a-SiO2 (4.1 OH/nm²), C atom (in a molecule with no bond to the surface; bonded to 2 H, C and Ru; one of 2 alike) of intact adsorbed (2,4-dimethylpentadienyl)(ethylcyclopentadienyl)ruthenium, surface concentration Γ = 0.69 nm⁻² by HSE06 ΔSCF on r2SCAN+rVV10 geometries (remark: its lab check passed, but had no case like this; one small patch, and a learned potential made the glass; the surface is metastable, as it has a lower form) → core-level C 1s binding energy (from the vacuum level of the adsorbate-free surface, calibrated to one measured line) 289.28 eV
bare Mo(110), C atom (bonded to 3 H and C) of intact adsorbed BuOH, coverage 0.89 per nm² by r2SCAN ΔSCF on r2SCAN+rVV10 geometries (remark: its lab check passed, but had no case like this; the hole is probably overscreened in this small cell) → core-level C 1s binding energy (from the Fermi level, calibrated to one measured line) 284.88 eV